First-principles data

r2SCAN with HSE06 band edges run on Zn4SeS3 (P-43m, cubic), Si-on-Zn substitution, chemically ordered alloy, growth conditions giving the lowest formation energy, Δμ(Si) = 0 eV, Δμ(Zn) = -0.83 eV with respect to elemental Si and Zn (remark: not checked against measurements) finished: defect formation energy of the +2 charge state for EF at the valence band edge = -1.76 eV, defect formation energy of the +1 charge state for EF at the valence band edge = 0.39 eV, defect formation energy of the 0 charge state for EF at the valence band edge = 2.39 eV, defect formation energy of the -1 charge state for EF at the valence band edge = 5.51 eV, defect formation energy with EF halfway between the VBM and CBM = 1.27 eV
RPBE on r2SCAN geometries run on AlSc (Pm-3m, cubic), Mg diffusion via vacancies, Al-substitutional, in a pair with V_Al, rich limits at Δμi = 0 or zero vacancy formation energy, whichever is reached first, without other compounds (remark: the same calculation in r2SCAN missed its lab check; the whole cell distorts, so it may depend on the cell's size; an upper bound; diffusion in real samples may be far faster) finished: activation energy of diffusion with equilibrium vacancies, Sc-rich = 2.91 eV, activation energy of diffusion with equilibrium vacancies, Al-rich = 3.78 eV
optB86b-vdW run on bilayer of GaSe-type In2SeTe (Se-In-In-Te from the bottom) on GaSe-type In2SeTe (Te-In-In-Se from the bottom) midway between AbbA BccB and AbbA CaaC stacking, stacking order: bottom → top, anions: uppercase (remark: not checked against measurements; sensitive to the choice of valence shells) finished: ΔE_stack w.r.t. AbbA BccB = 26.33 meV per unit cell, interlayer spacing d (between the facing atomic planes) = 3.091 angstrom
LAK + defect scattering theory run on NiAl (nickel monoaluminide) (Pm-3m, cubic), one extra Al atom, occupying a Ni site after displacing its Ni atom (remark: not checked against measurements; a host atom left its site as it relaxed; may depend on the cell's size) finished: residual resistivity increase per at.% of defects, dilute limit = 12.2 μΩ cm per at.%
HISS run on zinc-blende gallium phosphide, Ni-on-Ga substitution, total spin moment of 2 μB in the -1 charge state and 1 μB in the -2 charge state finished: configuration coordinate displacement ΔQ for the -1/-2 transition = 1.73 amu^½ Å, maximum ionic displacement between the -1 and -2 charge states = 0.12 angstrom
RPBE//rev-vdW-DF2 run on the reaction Ir(CH2CHCHCH2)(Cp)* + O* → Ir(CH2CHCHCH2)* + cyclo[CH(O)CHCHCHCH]* on Ir(111) precovered with 7.4 O per nm², 1.61 nm² cell (remark: the barrier may be too high, as the path starts above the reactants' lowest state; the path may rise further; only an estimate, as no saddle converged) finished: reaction barrier referenced to the separately adsorbed reactants = 2.58 eV
BEEF-vdW on rev-vdW-DF2 geometries run on (111) face of bare silver, ordered monolayer of the carboxylic acid C12H24O2 (R-COOH → RCOO* + ½ H2, R = undecyl) (remark: not checked against measurements; a small difference, which magnifies errors) finished: ΔE per added molecule (3.97 → 4.63 molecules/nm², ΔE < 0 favorable) = -1.4 eV, ΔE per added molecule (4.63 → 5.56 molecules/nm², ΔE < 0 favorable) = 0.3 eV
rev-vdW-DF2//r2SCAN+rVV10 run on clean Si(001) 2×1, reaction SiH3Cl(g) → SiH2Cl* + H* (dissociative adsorption) at neighbouring atoms of two dimers in one row (bare Ge and bare Ge), 2.36 nm² surface cell (remark: not checked against measurements) finished: adsorption energy before reaction (negative if bound) = -0.47 eV
r²SCAN run on wurtzite zinc oxide (P6_3mc, hexagonal), missing O atom next to a S-on-O substitution, most stable configuration on the diffusion path (remark: a rival form or path lies close; not checked against measurements) finished: relaxation volume of the defect with charge +2, electron chemical potential at the VBM = 25.4 Å³, relaxation volume in charge state +2 with the Fermi level at the conduction band minimum = 28.7 Å³
r2SCAN+rVV10 run on adsorbed Nb cluster of size n = 3 on an isolated MoS2 monolayer with a 1/16 fraction of S vacancies in its top S plane, most stable structure located, not reacted with the substrate (remark: this method missed its lab check; each separated part has a vacancy of its own; rests on an intact structure that is metastable against reacting with the surface; the flat form isn't level) finished: cluster binding energy per atom vs. separated adatoms on the surface (positive = bound) = -0.77 eV, detachment energy of one atom to an isolated adatom = -1.24 eV
LAK on r2SCAN geometries run on a-InGaO (In:Ga = 1:5), O atom (bonded to 3 Ga; 3.29 Å from the defect) at an O vacancy holding one H (charge -1; as H on metal; the missing O was bonded to 3 Ga; nearest metals Ga at 1.8 Å, Ga at 1.8 Å, Ga at 2.0 Å, Ga at 3.3 Å and Ga at 3.6 Å) (remark: such values missed their lab check; a learned potential made the glass; metals trap two of the electrons, and in HSE06 such forms are almost never as stable as charge +1) finished: C_Q(¹⁷O) = 3.89 MHz
r²SCAN run on amorphous Ga2O3, O atom (bonded to 3 Ga; 3.12 Å from the defect) at an O vacancy with one H 2.9 Å away (charge -1; as H on metal; the missing O was bonded to 3 Ga; the metals nearest to the vacant site are Ga at 1.3 Å, Ga at 1.6 Å, Ga at 2.6 Å, Ga at 3.5 Å and Ga at 3.5 Å) (remark: not checked against measurements; a learned potential made the glass; metals trap two of the electrons; without the cell's charged background, about 0.2 eV higher per unit of positive charge; with the core hole its sign may differ) finished: O 1s binding energy shift in the initial-state approximation, relative to the O mean in the pristine film = 0.09 eV, O 1s binding energy shift without final-state effects, relative to the same atom in the absence of the defect = -0.25 eV
LC-ωPBE-D3(BJ)/SMD//B3LYP-D4 with no outer waters and a literature proton hydration energy run on aqueous acid–base equilibrium [Ca(SO4)(H2O)7] ⇌ [Ca(SO4)(OH)(H2O)5]⁻ + H⁺ + H2O, ligand, in any protonation state: sulfate (remark: the same calculation in ωB97M-V/SMD missed its lab check; the method's mean absolute error on like measurements is 4.1 log units) finished: negative base-10 logarithm of the acid dissociation constant at 25 °C = 15.8
PBEsol run on nonstoichiometric perovskite BaZrO3 missing 1 Ba and 1 O per 8-formula-unit supercell, energetically lowest arrangement found, zero-stress geometry, Amm2, pseudocubic a ≤ b ≤ c (a shortest, c longest) (remark: not checked against measurements) finished: length of lattice vector a = 4.156 angstrom, b lattice parameter = 4.156 angstrom, c-axis lattice constant = 4.191 angstrom, V per formula unit = 72.40 Å³, mean bridging-anion bond angle between neighbouring octahedra = 170.0 degrees, maximum angular distortion of the unit cell from 90° = 0.2 degrees
BEEF-vdW on rev-vdW-DF2 geometries run on adsorbate-free α-Al2O3(1-102), ordered monolayer of the alcohol C8H18O (R-OH → RO* + H*, R = octyl, H* on a surface anion) (remark: this kind of calculation missed its lab check) finished: surface coverage giving the lowest energy per molecule, out of 2.74 and 4.11 = 4.11 molecules/nm²
HSE06 run on 2H-aluminum nitride, Pt-on-Al substitution, charge +2, spin 1/2, about Cs symmetry, nucleus: N with 4 Al at 1.86 to 1.91 Å, 4.78 Å from the atom with the most spin, mean of 2 alike finished: smallest-magnitude principal value of the ¹⁴N hyperfine tensor = 1.50 MHz, principal component of A(¹⁴N) with the second-largest magnitude = 1.51 MHz, largest-magnitude principal value of the ¹⁴N hyperfine tensor = 4.74 MHz, core-polarization contribution to the ¹⁴N isotropic hyperfine coupling constant = -1.01 MHz